Calculated properties

r2SCAN meta-GGA predicts that Cl at a vacancy of Nb near Nb on Al's site in triniobium aluminide (space group Pm-3n, no. 223) (remark: not checked against measurements; the lattice has imaginary phonons in one or more functionals; may not be converged with the cell's size; may depend on the cell's size) has a formation energy relative to that of Cl on Al's site of -0.68 eV.